Computed values

r2SCAN+rVV10 run on clean Rh(111) surface, band of the antisymmetric In-C stretch of CH3 bonded to In (one mode per cell) at the reacting site after the step InMe3 → InMe2* + Me*, lateral cell size 1.0 nm² (remark: the product may have lower forms) finished: mean length of the stretching bonds = 2.183 Å, Cartesian force constant between the bond's two atoms (along the bond) = 7.7 eV/Å²
rev-vdW-DF2 run on hydroxylated α-cristobalite SiO2(101) (single silanols, 4.9 OH/nm²), band of the O-H stretch of OH bonded to Si (one mode per cell) at the reacting site before the step Ta-O-H* + HfCl4 → Ta-O-HfCl3* + HCl (earlier: TaCl5 binds at O-H and loses Cl as HCl, then H2O replaces the grafted group's Cl with OH, releasing HCl (four times)), lateral cell size 1.6 nm² finished: mean length of the stretching bonds = 0.975 Å
PBEsol run on (0001) face of beta-Si3N4 carrying 6.0 NH2 sites and 6.0 NH sites per nm², band of the symmetric N-H stretch of hydrogen-bonded NH2 bonded to Ru and Si (one mode per cell) at the reacting site after the step Ru(chd)(CO)3 → Ru(chd)(CO)2* + CO (chd = 1,3-cyclohexadiene), lateral cell size 1.5 nm² (remark: the product may have lower forms) finished: mean length of the stretching bonds = 1.037 Å
r2SCAN+rVV10 run on hydroxylated monoclinic ZrO2(-111) (bridging OH density 4.5 nm⁻²), band of the Hf-O stretch of O bonded to Hf and three Zr (mixed with the Zr-O stretch of O bonded to Hf and three Zr; Hf-O stretch of OH bonded to Hf and two Zr; one mode per cell) at the reacting site after the step O-HfCl3* + H2O → O-HfCl2(OH)* + HCl (earlier: HfCl4 binds at O-H and loses Cl as HCl), lateral cell size 1.3 nm² (remark: the product may have lower forms) finished: mean length of the stretching bonds = 2.144 Å, Cartesian force constant between the bond's two atoms (along the bond) = 4.0 eV/Å²